Relaxed structures from a DFT study of these cases:
- a C dangling bond (backed by three Si, a C adatom over a second-layer C) with B in place of the C near the interface of SiO2 on the polar faces of 4H-SiC
- a C dangling bond (backed by three Si, a C adatom over a second-layer C) near the interface of SiO2 on the polar faces of 4H-SiC

They can include metastable forms and reference structures, such as a clean host or a free molecule. Learned potentials proposed many of the starting structures, and made any amorphous part.

A periodic cell (BC90H7O63Si120, charge -1, net moment 1 μB), relaxed in r2SCAN:
281
Lattice="11.0972 0 0 -0.4268 11.089 0 -0.8096 0.6209 25.9901" pbc="T T T"
C 4.062 4.634 0.498
C 4.934 1.633 0.639
C 3.171 7.624 0.62
C 7.962 1.04 0.728
C 0.973 5.3 0.72
C 6.159 6.861 0.692
C 8.276 9.027 0.692
C 2.319 10.559 0.75
C 10.852 0.11 0.753
C 1.887 2.381 0.75
C 10.015 3.05 0.776
C 7.034 3.889 0.769
C 9.184 6.066 0.806
C 0.184 8.288 0.793
C 5.305 9.814 0.774
Si 3.627 2.897 1.228
Si 2.755 5.851 1.166
Si 6.598 2.174 1.342
Si 5.739 5.128 1.289
Si 7.855 7.32 1.345
Si 4.879 8.084 1.327
Si 1.897 8.817 1.336
Si 7.035 10.32 1.265
Si 1.46 0.66 1.372
Si 0.607 3.578 1.377
Si 8.739 4.316 1.384
Si -0.224 6.584 1.429
Si 9.984 9.498 1.369
Si 4.036 11.041 1.355
Si 9.635 1.364 1.488
C 2.752 5.842 3.119
C 6.596 2.15 3.227
C 3.622 2.897 3.155
C 5.73 5.11 3.187
C 7.877 7.318 3.226
C 4.88 8.07 3.209
C 1.907 8.803 3.223
C 10.001 9.52 3.249
C 7.036 10.311 3.184
C 4.037 11.034 3.232
C 1.47 0.667 3.25
C 9.604 1.387 3.321
C 0.62 3.608 3.254
C 8.737 4.355 3.255
C -0.22 6.57 3.28
Si 5.312 3.386 3.839
Si 2.342 4.124 3.818
Si 4.451 6.339 3.821
Si 1.498 7.071 3.848
Si 6.594 8.569 3.834
Si 6.173 0.428 3.858
Si 3.187 1.177 3.852
Si 0.212 1.894 3.916
Si 8.3 2.632 3.887
Si 10.447 4.843 3.889
Si 7.44 5.593 3.852
Si 9.583 7.803 3.885
Si 3.609 9.305 3.861
Si 0.621 10.025 3.874
Si 8.728 10.751 3.894
C 6.173 0.418 5.748
C 5.316 3.38 5.737
C 2.344 4.124 5.728
C 7.445 5.595 5.741
C 4.457 6.341 5.723
C 1.494 7.072 5.741
C 6.594 8.564 5.731
C 3.187 1.172 5.75
C 0.203 1.897 5.788
C 8.3 2.632 5.765
C 10.444 4.848 5.765
C 9.587 7.806 5.764
C 3.611 9.302 5.751
C 0.624 10.028 5.765
C 8.727 10.756 5.772
Si 1.484 0.668 6.401
Si 9.581 1.397 6.391
Si 6.589 2.139 6.382
Si 3.615 2.892 6.385
Si 0.64 3.628 6.385
Si 8.73 4.361 6.379
Si 5.734 5.109 6.366
Si 2.765 5.843 6.382
Si -0.216 6.577 6.376
Si 7.868 7.325 6.368
Si 4.888 8.065 6.372
Si 1.91 8.797 6.388
Si 10.013 9.531 6.398
Si 7.018 10.278 6.396
Si 4.04 11.025 6.389
C 8.733 4.359 8.25
C 5.733 5.11 8.246
C -0.213 6.581 8.248
C 7.867 7.331 8.24
C 1.483 0.67 8.283
C 9.58 1.396 8.259
C 6.586 2.131 8.261
C 3.616 2.886 8.277
C 0.643 3.628 8.26
C 2.762 5.842 8.274
C 4.89 8.064 8.262
C 1.91 8.797 8.272
C 10.014 9.537 8.274
C 7.017 10.281 8.282
C 4.038 11.022 8.28
Si 9.163 6.108 8.849
Si 7.877 0.92 8.923
Si 4.886 1.654 8.942
Si 1.912 2.402 8.926
Si 10.036 3.114 8.873
Si 7.003 3.861 8.86
Si 4.037 4.609 8.921
Si 1.055 5.347 8.917
Si 6.168 6.831 8.897
Si 3.192 7.566 8.918
Si 0.2 8.302 8.904
Si 8.3 9.047 8.908
Si 5.312 9.785 8.924
Si 2.334 10.524 8.915
Si -0.661 11.268 8.911
C 10.047 3.104 10.734
C 6.996 3.852 10.711
C 9.162 6.114 10.697
C 7.881 0.923 10.824
C 1.911 2.409 10.822
C 4.04 4.609 10.819
C 1.056 5.345 10.817
C 6.168 6.832 10.788
C 3.196 7.569 10.82
C 0.197 8.298 10.785
C 8.299 9.048 10.793
C 5.312 9.785 10.824
C 2.331 10.525 10.799
C -0.663 11.275 10.792
C 4.883 1.651 10.86
Si 8.735 4.358 11.194
Si 1.474 0.677 11.41
Si 5.773 5.094 11.409
Si -0.253 6.563 11.412
Si 7.883 7.302 11.408
Si 1.898 8.801 11.422
Si 10.017 9.544 11.4
Si 7.024 10.282 11.446
Si 9.59 1.425 11.469
Si 6.609 2.163 11.469
Si 3.604 2.9 11.5
Si 0.609 3.624 11.471
Si 2.767 5.843 11.459
Si 4.904 8.061 11.471
Si 4.025 11 11.48
C 8.742 4.344 12.93
C 1.48 0.677 13.265
C 5.802 5.085 13.271
C -0.271 6.546 13.291
C 7.897 7.29 13.284
C 1.883 8.801 13.294
C 10.021 9.554 13.266
C 7.021 10.285 13.332
C 9.594 1.435 13.411
C 6.612 2.165 13.377
C 0.589 3.624 13.394
C 2.783 5.861 13.361
C 4.919 8.057 13.411
C 4.019 10.978 13.4
C 3.591 2.917 13.454
Si 10.236 4.804 13.941
Si 7.617 5.463 13.898
Si 4.553 6.295 13.928
Si 1.419 7.077 13.894
Si 9.598 7.807 13.855
Si 0.618 10.047 13.886
Si 8.738 10.778 13.926
Si 6.166 0.434 13.963
Si 3.165 1.149 13.959
Si 0.223 1.883 13.986
Si 8.357 2.845 13.968
Si 5.356 3.413 13.965
Si 2.256 4.188 14.035
Si 6.668 8.533 13.966
Si 3.558 9.218 14.033
H 1.267 7.15 15.342
B 8.736 4.398 15.354
O 9.547 7.966 15.486
O 0.672 10.216 15.536
O 6.044 0.437 15.584
O 2.96 1.028 15.593
O 0.434 1.668 15.649
O 5.466 3.61 15.604
O 4.782 6.166 15.562
O 6.985 8.577 15.604
O 8.735 10.529 15.563
O 2.018 4.471 15.658
O 3.326 8.947 15.656
Si 8.487 9.018 16.13
Si 1.528 0.555 16.215
Si 5.192 4.913 16.523
H 10.367 1.822 17.05
Si 6.192 0.756 17.145
Si 2.402 5.13 17.093
O 2.431 6.748 17.099
Si 3.071 8.242 17.108
O 7.404 1.793 17.344
O 3.883 4.579 17.427
O 4.849 1.457 17.749
O 6.262 5.29 17.673
O 8.745 8.975 17.704
O 4.528 8.171 17.794
O 1.223 11.512 17.821
O 9.999 1.563 17.908
O 6.044 10.412 17.869
O 2.085 9.106 18.067
O 1.499 4.584 18.325
Si 8.591 2.167 18.37
O 8.695 3.77 18.591
Si 5.561 9.068 18.634
O 8.943 6.504 18.728
Si 8.379 8.007 18.94
Si 1.474 10.333 18.929
Si 4.541 2.223 19.147
O 6.768 8.08 19.052
O 2.975 2.598 19.299
Si 5.862 5.049 19.259
O 5.472 3.49 19.432
Si 8.677 5.098 19.501
Si 1.867 3.709 19.648
O 0.059 10.029 19.644
H 4.805 5.936 19.738
O 8.181 1.415 19.758
O 4.836 9.548 19.986
O 0.502 3.022 20.193
O 7.199 5.262 20.153
O 2.495 10.676 20.167
O 4.963 1.166 20.292
O 9.026 8.626 20.278
O 9.778 4.908 20.672
Si 4.049 10.768 20.665
Si 10.089 9.711 20.814
O 2.424 4.652 20.881
Si 8.67 1.173 21.266
Si -0.541 3.628 21.29
O 9.276 11.009 21.34
O 9.497 2.499 21.724
O 1.054 6.706 21.753
O -0.228 9.033 22.067
O 7.349 0.932 22.201
Si 1.643 5.25 22.173
O 4.511 10.673 22.221
O 0.396 4.229 22.499
Si 0.194 7.646 22.75
Si 5.621 11.525 23.055
O 9.965 6.807 23.201
O 2.526 5.511 23.509
O 5.225 1.572 23.83
O 1.141 7.923 24.043
O 8.834 4.464 24.095
O 4.109 3.701 24.219
O 9.77 2.035 24.311
O 5.079 5.99 24.305
O 3.936 8.182 24.263
O 6.677 8.246 24.273
O 2.391 10.117 24.33
O 8.71 10.377 24.328
O 6.161 10.652 24.294
O 0.002 11.238 24.327
O 2.624 1.584 24.361
Si 9.593 5.881 24.465
Si 3.676 5.177 24.603
Si 4.078 2.205 24.746
Si 5.321 7.513 24.815
Si 2.442 8.561 24.761
Si 7.315 9.673 24.829
Si 1.501 11.32 24.899
Si 9.634 11.627 24.88
Si 8.802 3.124 25.039
O 7.449 2.142 25.318
O -0.091 5.667 25.279
O 8.55 6.766 25.347
H 0.996 3.014 25.645
H 6.256 4.497 25.665
H -0.645 8.861 25.688
H 4.465 10.446 25.671

A periodic cell (BC90H7O63Si120, charge +1, net moment 1 μB), relaxed in r2SCAN:
281
Lattice="11.0972 0 0 -0.4268 11.089 0 -0.8096 0.6209 25.9901" pbc="T T T"
C 4.06 4.635 0.502
C 4.931 1.634 0.644
C 3.17 7.625 0.624
C 7.959 1.041 0.734
C 0.971 5.301 0.725
C 6.157 6.862 0.697
C 8.274 9.027 0.698
C 10.849 0.112 0.759
C 1.884 2.382 0.756
C 10.012 3.051 0.782
C 7.032 3.889 0.776
C 9.183 6.066 0.812
C 0.181 8.289 0.8
C 5.303 9.815 0.78
C 2.316 10.56 0.754
Si 3.625 2.899 1.227
Si 2.753 5.853 1.164
Si 6.594 2.175 1.343
Si 5.737 5.13 1.288
Si 7.852 7.321 1.346
Si 4.877 8.084 1.326
Si 1.895 8.818 1.335
Si 7.032 10.321 1.264
Si 1.458 0.661 1.371
Si 0.603 3.579 1.377
Si 8.737 4.317 1.385
Si -0.226 6.585 1.43
Si 9.981 9.499 1.37
Si 4.033 11.042 1.354
Si 9.632 1.365 1.489
C 2.75 5.842 3.127
C 6.594 2.152 3.235
C 3.619 2.899 3.161
C 5.728 5.111 3.195
C 7.875 7.318 3.234
C 4.878 8.07 3.216
C 1.904 8.804 3.229
C 7.033 10.311 3.192
C 4.035 11.036 3.238
C 1.467 0.669 3.256
C 9.6 1.389 3.329
C 0.617 3.609 3.261
C 8.734 4.356 3.264
C -0.223 6.571 3.288
C 9.998 9.521 3.257
Si 3.184 1.178 3.847
Si 5.309 3.387 3.837
Si 2.338 4.125 3.816
Si 4.449 6.339 3.819
Si 1.495 7.071 3.846
Si 6.592 8.57 3.832
Si 6.17 0.43 3.855
Si 0.208 1.896 3.914
Si 8.297 2.633 3.887
Si 10.443 4.843 3.889
Si 7.437 5.593 3.852
Si 9.581 7.803 3.883
Si 3.606 9.306 3.856
Si 0.618 10.026 3.87
Si 8.726 10.752 3.893
C 5.312 3.381 5.746
C 2.338 4.124 5.737
C 4.455 6.34 5.732
C 1.489 7.072 5.75
C 6.593 8.563 5.739
C 6.17 0.421 5.756
C 3.184 1.172 5.755
C 0.199 1.898 5.796
C 8.296 2.634 5.777
C 10.44 4.849 5.776
C 7.442 5.595 5.753
C 9.584 7.807 5.772
C 3.608 9.303 5.756
C 0.622 10.029 5.769
C 8.725 10.759 5.782
Si 1.482 0.668 6.392
Si 9.58 1.401 6.389
Si 6.586 2.143 6.38
Si 3.611 2.892 6.377
Si 0.634 3.627 6.383
Si 8.726 4.361 6.377
Si 5.732 5.107 6.364
Si 2.761 5.843 6.375
Si -0.221 6.577 6.373
Si 7.867 7.325 6.365
Si 4.885 8.066 6.363
Si 1.907 8.798 6.379
Si 10.011 9.533 6.389
Si 7.015 10.279 6.388
Si 4.036 11.026 6.38
C 1.48 0.671 8.287
C 9.579 1.403 8.276
C 6.583 2.138 8.279
C 3.611 2.886 8.282
C 0.634 3.627 8.278
C 8.73 4.36 8.269
C 5.733 5.107 8.264
C 2.758 5.843 8.279
C -0.222 6.58 8.264
C 7.868 7.328 8.255
C 4.886 8.066 8.264
C 1.907 8.798 8.276
C 10.013 9.539 8.278
C 7.014 10.283 8.284
C 4.035 11.023 8.283
Si 7.873 0.918 8.913
Si 4.879 1.653 8.931
Si 1.91 2.399 8.914
Si 10.024 3.122 8.883
Si 7.009 3.865 8.871
Si 4.03 4.608 8.909
Si 1.054 5.348 8.905
Si 9.157 6.1 8.858
Si 6.161 6.836 8.886
Si 3.188 7.568 8.908
Si 0.198 8.305 8.891
Si 8.299 9.052 8.893
Si 5.308 9.786 8.913
Si 2.332 10.524 8.906
Si -0.66 11.268 8.899
C 9.153 6.099 10.74
C 7.878 0.921 10.827
C 1.911 2.404 10.827
C 10.027 3.119 10.783
C 7.003 3.856 10.76
C 4.03 4.608 10.818
C 1.054 5.345 10.823
C 6.161 6.838 10.786
C 3.191 7.57 10.82
C 0.195 8.3 10.787
C 8.299 9.056 10.788
C 5.307 9.787 10.823
C 2.327 10.524 10.799
C -0.661 11.273 10.793
C 4.875 1.65 10.864
Si 8.723 4.362 11.274
Si 1.476 0.671 11.406
Si 9.591 1.406 11.442
Si 6.594 2.145 11.447
Si 0.622 3.618 11.436
Si 5.748 5.107 11.383
Si -0.245 6.574 11.378
Si 7.871 7.325 11.375
Si 1.9 8.804 11.415
Si 10.015 9.544 11.39
Si 7.016 10.28 11.435
Si 3.603 2.901 11.497
Si 2.767 5.849 11.45
Si 4.895 8.068 11.462
Si 4.018 10.996 11.475
C 8.693 4.342 13.091
C 5.764 5.099 13.249
C 1.481 0.676 13.264
C -0.265 6.557 13.293
C 7.887 7.336 13.258
C 1.88 8.805 13.291
C 10.025 9.543 13.262
C 7.015 10.289 13.326
C 9.612 1.395 13.407
C 6.592 2.142 13.371
C 0.609 3.606 13.395
C 2.775 5.865 13.362
C 4.91 8.065 13.409
C 4.008 10.975 13.4
C 3.597 2.919 13.467
Si 10.415 4.844 13.836
Si 7.462 5.626 13.824
Si 8.317 2.629 13.921
Si 4.524 6.318 13.933
Si 1.444 7.097 13.904
Si 9.589 7.823 13.86
Si 0.621 10.046 13.894
Si 8.735 10.736 13.93
Si 6.143 0.404 13.972
Si 3.165 1.144 13.972
Si 0.239 1.854 14.003
Si 5.354 3.417 13.973
Si 6.641 8.563 13.971
Si 3.549 9.222 14.044
Si 2.285 4.194 14.054
B 8.631 4.377 14.771
H 1.248 7.157 15.347
O 9.525 7.938 15.484
O 0.665 10.216 15.537
O 6.049 0.425 15.583
O 2.957 1.024 15.6
O 5.537 3.637 15.592
O 4.794 6.167 15.551
O 6.979 8.568 15.597
O 8.736 10.508 15.561
O 0.438 1.664 15.654
O 1.975 4.485 15.655
O 3.316 8.937 15.655
Si 1.533 0.543 16.24
Si 8.477 9.004 16.15
Si 5.195 4.921 16.531
H 10.411 1.801 17.122
Si 2.394 5.126 17.107
O 2.438 6.743 17.085
Si 3.074 8.241 17.125
Si 6.215 0.736 17.154
O 7.444 1.767 17.303
O 3.875 4.552 17.385
O 4.876 1.446 17.74
O 6.268 5.301 17.663
O 8.748 8.961 17.71
O 4.539 8.167 17.784
O 1.224 11.503 17.834
O 6.072 10.389 17.86
O 10.005 1.52 17.952
O 2.083 9.104 18.068
O 1.499 4.569 18.328
Si 8.597 2.16 18.374
O 8.719 3.782 18.469
Si 5.572 9.055 18.644
O 8.954 6.487 18.685
Si 8.388 7.983 18.95
O 6.775 8.056 19.047
Si 1.473 10.322 18.954
Si 4.559 2.209 19.144
O 2.999 2.602 19.278
Si 5.892 5.034 19.263
O 5.499 3.475 19.391
Si 8.713 5.071 19.454
O 0.054 10.014 19.646
Si 1.884 3.696 19.661
H 4.836 5.918 19.746
O 8.145 1.472 19.769
O 4.839 9.543 19.981
O 7.245 5.221 20.127
O 0.535 2.98 20.199
O 2.501 10.667 20.175
O 4.974 1.153 20.285
O 9.042 8.587 20.281
O 9.818 4.858 20.606
Si 4.056 10.76 20.677
Si 10.083 9.697 20.82
O 2.431 4.658 20.874
Si 8.658 1.176 21.271
Si -0.515 3.599 21.287
O 9.241 10.994 21.296
O 9.516 2.481 21.724
O 1.051 6.71 21.75
O -0.235 9.037 22.077
O 7.343 0.937 22.205
Si 1.647 5.257 22.172
O 4.519 10.666 22.225
O 0.405 4.227 22.488
Si 0.192 7.646 22.756
Si 5.621 11.525 23.068
O 9.965 6.8 23.2
O 2.529 5.517 23.505
O 5.217 1.571 23.831
O 1.14 7.922 24.047
O 8.831 4.465 24.099
O 4.106 3.703 24.222
O 9.764 2.035 24.315
O 5.081 5.99 24.311
O 3.936 8.183 24.267
O 6.679 8.246 24.278
O 2.39 10.119 24.333
O 8.709 10.376 24.331
O 6.161 10.655 24.306
O -0.002 11.238 24.33
O 2.618 1.588 24.366
Si 9.59 5.881 24.469
Si 3.677 5.18 24.602
Si 4.073 2.207 24.747
Si 5.321 7.514 24.816
Si 2.441 8.563 24.762
Si 7.316 9.671 24.832
Si 1.498 11.321 24.899
Si 9.631 11.628 24.882
Si 8.796 3.125 25.041
O 7.444 2.142 25.326
O -0.093 5.665 25.285
O 8.551 6.769 25.355
H 0.993 3.016 25.651
H 6.254 4.498 25.671
H -0.649 8.861 25.695
H 4.462 10.446 25.677

A periodic cell (BC90H7O63Si120, charge +1, net moment 1 μB), relaxed in r2SCAN:
281
Lattice="11.0972 0 0 -0.4268 11.089 0 -0.8096 0.6209 25.9901" pbc="T T T"
C 4.059 4.636 0.503
C 4.931 1.635 0.645
C 3.169 7.625 0.625
C 7.959 1.041 0.735
C 0.97 5.302 0.726
C 6.157 6.863 0.699
C 8.274 9.028 0.7
C 10.849 0.112 0.76
C 1.884 2.383 0.758
C 10.011 3.051 0.783
C 7.032 3.89 0.777
C 9.182 6.067 0.813
C 0.181 8.289 0.802
C 5.303 9.816 0.781
C 2.316 10.56 0.755
Si 3.625 2.899 1.228
Si 2.753 5.854 1.165
Si 6.594 2.175 1.344
Si 5.737 5.13 1.289
Si 7.852 7.321 1.347
Si 4.876 8.085 1.328
Si 1.894 8.818 1.337
Si 7.032 10.321 1.266
Si 1.457 0.662 1.372
Si 0.603 3.579 1.378
Si 8.736 4.317 1.387
Si -0.227 6.585 1.432
Si 9.981 9.5 1.371
Si 4.032 11.043 1.356
Si 9.632 1.365 1.49
C 2.749 5.843 3.128
C 6.594 2.152 3.236
C 3.618 2.899 3.163
C 5.728 5.111 3.196
C 7.875 7.318 3.235
C 4.878 8.071 3.218
C 1.904 8.804 3.23
C 7.033 10.312 3.193
C 4.034 11.036 3.239
C 1.466 0.669 3.258
C 9.6 1.389 3.33
C 0.616 3.61 3.263
C 8.734 4.356 3.265
C -0.223 6.571 3.29
C 9.998 9.521 3.259
Si 3.183 1.178 3.848
Si 5.309 3.387 3.838
Si 2.337 4.125 3.817
Si 4.448 6.339 3.821
Si 1.494 7.071 3.848
Si 6.592 8.57 3.833
Si 6.17 0.43 3.856
Si 0.208 1.896 3.916
Si 8.297 2.633 3.888
Si 10.443 4.844 3.89
Si 7.437 5.594 3.853
Si 9.58 7.804 3.885
Si 3.606 9.306 3.857
Si 0.618 10.026 3.872
Si 8.725 10.753 3.895
C 5.312 3.381 5.747
C 2.337 4.124 5.739
C 4.455 6.34 5.734
C 6.592 8.563 5.742
C 6.17 0.421 5.757
C 3.183 1.173 5.756
C 0.199 1.898 5.797
C 8.296 2.634 5.778
C 10.44 4.849 5.778
C 7.442 5.595 5.754
C 1.489 7.072 5.752
C 9.583 7.807 5.774
C 3.607 9.303 5.757
C 0.621 10.03 5.771
C 8.724 10.76 5.784
Si 1.481 0.668 6.394
Si 9.579 1.401 6.39
Si 6.585 2.143 6.38
Si 3.61 2.892 6.378
Si 0.634 3.627 6.386
Si 8.726 4.362 6.379
Si 5.731 5.108 6.365
Si 2.76 5.844 6.377
Si -0.222 6.578 6.376
Si 7.868 7.325 6.368
Si 4.884 8.067 6.365
Si 1.907 8.798 6.381
Si 10.011 9.534 6.391
Si 7.015 10.279 6.389
Si 4.036 11.027 6.381
C 1.48 0.671 8.289
C 9.579 1.404 8.278
C 6.583 2.138 8.279
C 3.611 2.886 8.282
C 0.633 3.627 8.28
C 8.729 4.361 8.271
C 5.732 5.108 8.264
C 2.757 5.843 8.28
C -0.222 6.58 8.268
C 7.868 7.328 8.259
C 4.886 8.066 8.265
C 1.906 8.798 8.277
C 10.012 9.539 8.281
C 7.014 10.283 8.286
C 4.034 11.023 8.284
Si 7.873 0.918 8.911
Si 4.879 1.654 8.929
Si 1.91 2.399 8.916
Si 10.024 3.123 8.885
Si 7.008 3.866 8.871
Si 4.029 4.608 8.909
Si 1.054 5.349 8.91
Si 9.157 6.099 8.863
Si 6.16 6.836 8.888
Si 3.187 7.568 8.91
Si 0.198 8.305 8.896
Si 8.298 9.052 8.896
Si 5.307 9.786 8.914
Si 2.332 10.524 8.908
Si -0.661 11.268 8.9
C 9.155 6.104 10.749
C 7.877 0.922 10.828
C 1.911 2.404 10.825
C 10.027 3.121 10.785
C 7.008 3.86 10.756
C 4.029 4.608 10.818
C 1.054 5.345 10.825
C 6.159 6.837 10.788
C 3.19 7.571 10.822
C 0.195 8.301 10.789
C 8.298 9.056 10.791
C 5.307 9.788 10.824
C 2.327 10.526 10.801
C -0.662 11.273 10.798
C 4.875 1.651 10.866
Si 8.726 4.365 11.278
Si 1.478 0.674 11.409
Si 9.592 1.41 11.431
Si 6.594 2.152 11.431
Si 0.625 3.62 11.448
Si 5.747 5.104 11.38
Si -0.24 6.574 11.396
Si 7.868 7.326 11.383
Si 1.899 8.805 11.418
Si 10.015 9.542 11.394
Si 7.015 10.28 11.435
Si 3.6 2.902 11.496
Si 2.765 5.849 11.453
Si 4.894 8.068 11.464
Si 4.018 10.996 11.476
C 8.73 4.386 13.097
C 5.753 5.093 13.247
C 1.48 0.675 13.267
C -0.255 6.56 13.294
C 7.88 7.33 13.264
C 1.882 8.809 13.294
C 10.021 9.545 13.266
C 7.015 10.291 13.327
C 9.607 1.411 13.421
C 6.595 2.154 13.374
C 0.624 3.602 13.389
C 2.776 5.866 13.364
C 4.909 8.066 13.411
C 4.011 10.978 13.4
C 3.598 2.916 13.467
Si 7.443 5.613 13.829
Si 8.31 2.649 13.864
Si 10.435 4.839 13.893
Si 4.52 6.319 13.934
Si 1.442 7.1 13.908
Si 9.591 7.815 13.862
Si 0.62 10.046 13.896
Si 8.732 10.738 13.933
Si 6.145 0.404 13.972
Si 3.164 1.143 13.973
Si 0.249 1.865 14.006
Si 5.343 3.421 13.975
Si 6.641 8.561 13.973
Si 3.55 9.223 14.046
Si 2.287 4.193 14.054
B 8.715 4.485 14.779
H 1.258 7.159 15.352
O 9.522 7.938 15.487
O 0.665 10.216 15.54
O 6.05 0.44 15.582
O 2.959 1.023 15.601
O 5.529 3.634 15.595
O 4.798 6.167 15.552
O 6.978 8.574 15.6
O 8.735 10.512 15.563
O 0.441 1.665 15.657
O 1.986 4.484 15.657
O 3.319 8.942 15.657
Si 1.535 0.543 16.242
Si 8.477 9.006 16.151
Si 5.196 4.922 16.533
H 10.428 1.813 17.136
Si 2.397 5.129 17.108
O 2.443 6.745 17.088
Si 3.076 8.245 17.127
Si 6.222 0.745 17.154
O 7.457 1.775 17.294
O 3.878 4.558 17.393
O 4.887 1.456 17.745
O 6.272 5.299 17.662
O 8.751 8.967 17.712
O 4.542 8.175 17.785
O 1.226 11.505 17.837
O 6.079 10.396 17.855
O 10.013 1.525 17.958
O 2.084 9.106 18.07
O 1.5 4.573 18.328
Si 8.603 2.164 18.376
O 8.722 3.785 18.472
Si 5.577 9.062 18.642
O 8.958 6.491 18.685
Si 8.391 7.987 18.949
O 6.778 8.062 19.044
Si 1.475 10.324 18.956
Si 4.562 2.216 19.149
O 3.001 2.606 19.277
Si 5.896 5.04 19.263
O 5.502 3.482 19.4
Si 8.717 5.077 19.455
O 0.057 10.017 19.649
Si 1.885 3.7 19.662
H 4.841 5.928 19.743
O 8.144 1.471 19.767
O 4.847 9.555 19.978
O 7.249 5.228 20.127
O 0.537 2.982 20.2
O 2.504 10.669 20.176
O 4.972 1.16 20.291
O 9.043 8.591 20.282
O 9.822 4.863 20.607
Si 4.058 10.765 20.679
Si 10.084 9.7 20.822
O 2.432 4.661 20.876
Si 8.657 1.178 21.27
Si -0.513 3.602 21.286
O 9.242 10.997 21.297
O 9.514 2.485 21.72
O 1.05 6.712 21.752
O -0.235 9.039 22.08
O 7.343 0.939 22.205
Si 1.647 5.259 22.174
O 4.52 10.666 22.227
O 0.405 4.228 22.489
Si 0.192 7.647 22.758
Si 5.622 11.526 23.069
O 9.964 6.802 23.202
O 2.529 5.518 23.507
O 5.218 1.572 23.832
O 1.139 7.923 24.049
O 8.831 4.465 24.101
O 4.106 3.704 24.223
O 9.763 2.035 24.315
O 5.081 5.991 24.312
O 3.936 8.183 24.269
O 6.678 8.248 24.279
O 2.39 10.12 24.334
O 8.71 10.376 24.332
O 6.163 10.657 24.307
O -0.002 11.239 24.331
O 2.618 1.588 24.367
Si 9.59 5.882 24.471
Si 3.677 5.18 24.603
Si 4.072 2.208 24.748
Si 5.321 7.514 24.818
Si 2.441 8.564 24.763
Si 7.316 9.672 24.833
Si 1.498 11.322 24.9
Si 9.631 11.629 24.883
Si 8.796 3.125 25.043
O 7.444 2.142 25.327
O -0.094 5.666 25.287
O 8.55 6.769 25.356
H 0.993 3.016 25.652
H 6.254 4.499 25.672
H -0.649 8.862 25.696
H 4.462 10.447 25.679
